cubic NaLaHf₂O₆ (Fm3̄m)
functional: TPSS
remark: doubtful
mh* (harmonic average over directions): 1.505 m_0

trigonal CaMg₂N₂ (P3̄m1)
functional: PBE
mh* (harmonic average over directions): 0.493 m_0
arithmetic mean of the Voigt and Reuss shear moduli: 73.12 GPa
modulus of elasticity (Hill average): 176.9 GPa
elastic constant C11: 212.1 GPa
elastic constant C12: 60.12 GPa

15R-SiC
functional: WC
mh* (harmonic average over directions): 0.619 m_0
lab value: SiC (6H, P63mc): hole mass 1 m_e (single overall value)

cubic Li₆MgCl₈ (Fm3̄m)
functional: PBE
mh* (harmonic average over directions): 1.130 m_0

monoclinic TlGaSTe (Pm)
functional: PBE
mh* (harmonic average over directions): 0.886 m_0

MgCdZn2O4 (P3m1)
functional: PBE
mh* (harmonic average over directions): 0.517 m_0

orthorhombic As₃N₅ (Imm2), -2.4% biaxial strain in the (100) plane
functional: r2SCAN
mh* (harmonic average over directions): 1.388 m_0
energy relative to the unstrained structure: 8.581 meV/atom
average in-plane stress (tensile positive): -4.917 GPa

monoclinic HfTiO₄ (P2₁/m)
functional: r2SCAN
mh* (harmonic average over directions): 1.802 m_0

monoclinic Mg₃Zn₅S₈ (Pm)
functional: r2SCAN
mh* (harmonic average over directions): 0.539 m_0

hexagonal Na₂CO₃ (P6₃/mmc), +1.5% biaxial strain in the (0001) plane
functional: r2SCAN
mh* (harmonic average over directions): 2.205 m_0

cubic Ge₅SiN₈ (F4̄3m), +0.5% uniaxial strain along [001]
functional: PBE
mh* (harmonic average over directions): 0.706 m_0
energy relative to the unstrained structure: 0.296 meV/atom
uniaxial stress (tension positive): 1.464 GPa

scheelite-type NaO4I (I41/a), +3% biaxial strain in the (001) plane
functional: GLLB-SC
remark: doubtful
mh* (harmonic average over directions): 4.225 m_0

Mg3Zn2O5 (R-3m), at 2 GPa
functional: PBE+U
mh* (harmonic average over directions): 1.322 m_0

monoclinic AlBN₂ (Cm), at 12 GPa
functional: LDA
remark: doubtful
mh* (harmonic average over directions): 0.999 m_0

chalcopyrite BeSiAs₂ (I4̄2d)
functional: PBE+D2
mh* (harmonic average over directions): 0.218 m_0

orthorhombic InGaAl₄P₆ (C222)
functional: PBE+D3(BJ)
mh* (harmonic average over directions): 0.301 m_0